Calculations on FrSnAs in P63mc with r2SCAN+rVV10 yield a mn* parallel to the (001) plane of 0.29 m_e and a me*[001] of 0.14 m_e.